DFT results

[ωB97X-D3(BJ)] gas-phase reaction SiCl(CH3)3 + Si(CH3)(OSiH3)3 → Si(CH3)4 + SiCl(OSiH3)3, second reactant: a molecular model of a methyl; surface modeled: a low-k organosilicate: reacting Si-Cl bond length in reactant 1 = 2.08 Å, MBO(Si–Cl) for the reacting bond in the first reactant = 1.09, Hirshfeld charge of Si in the first reactant = 0.39 e, Si–C bond length (reacting bond, second reactant) = 1.84 Å, Si–C Mayer bond order in the second reactant (reacting bond) = 1.22, Si Hirshfeld charge (reaction site, second reactant) = 0.57 e
[ωB97X-D3(BJ)] SiCl3(CH2CH2CH3) + cyclo-(NHSiH2NHSiH2) → SiCl2(CH2CH2CH3)(NHSiH2NHSiH2Cl) transition state (gas phase), singlet path; second reactant: a molecular model of a silazane ring of two Si; surface modeled: silicon nitride: forming Si–Cl bond length = 2.63 Å, Si–Cl Mayer bond order (forming bond) = 0.37
[ωB97X-D3(BJ)] transition structure for the gas-phase conversion of SiCl3(CH2CH2CH3) and Si(NH2)(OSiH3)3 into SiCl2(NH2)(CH2CH2CH3) and SiCl(OSiH3)3, singlet path, step 1 of 2; second reactant: a molecular model of an amino group on oxide; surface modeled: silicon oxynitride: Si–Cl distance (bond formed in the reaction) = 3.04 Å, Si–Cl Mayer BO (bond made in the reaction) = 0.18
[ωB97X-D3(BJ)] transition-state structure for the Si(OSiH3)3(NHSiCl2(CH2CH2CH3)) + HCl channel of the gas-phase SiCl3(CH2CH2CH3) + Si(NH2)(OSiH3)3 reaction, singlet path; second reactant: a molecular model of an amino group on oxide; surface modeled: silicon oxynitride: bond-breaking Si···Cl distance = 3.00 Å, order of the breaking silicon-chlorine bond from Mayer analysis = 0.20, bond-breaking H···N distance = 1.03 Å, order of the breaking hydrogen-nitrogen bond from Mayer analysis = 0.83, forming Si–N bond length = 1.83 Å, Si–N Mayer bond order (forming bond) = 0.94
[ωB97X-D3(BJ)] gas-phase ligand exchange between SiCl(CH3)3 and SiH2Cl2 to form SiCl2(CH3)2 and SiH2ClCH3: r(Si–Cl) for the bond formed in the first product = 2.06 Å, MBO(Si–Cl) for the new bond in the first product = 1.15, Hirshfeld charge of Si in the first product = 0.38 e, newly formed Si–C bond distance in product 2 = 1.86 Å, Mayer bond order of the new Si-C bond in the second product = 1.13, partial atomic charge of silicon in the second product (Hirshfeld method) = 0.35 e
[ωB97X-D3(BJ)] gas-phase CuI + SiH2Cl2 → Cu(SiH2Cl)ClI oxidative addition transition state, reaction path with spin multiplicity 3: bond-breaking Si···Cl distance = 3.20 Å, order of the breaking silicon-chlorine bond from Mayer analysis = 0.11, forming Cu–Si bond length = 2.64 Å, Cu–Si Mayer bond order (forming bond) = 0.25, forming Cu–Cl bond length = 2.15 Å, Cu–Cl Mayer bond order (forming bond) = 0.84
[PBE0-D3(BJ)] gaseous SiCl3Br: Si-Cl bond length (central atom to ligand) = 2.024 Å, Si-Br bond length (central atom to ligand) = 2.184 Å, intrinsic atomic orbital partial charge on the central silicon = 1.06 e, q(Si) of the central atom from Bader analysis = 2.89 e
[B3LYP-D4/C-PCM] SiH2(SiH3)-Cl in aqueous solution, before reaction begins at the bond denoted by the dash: Si-Cl bond distance (bond to the leaving group) = 2.106 Å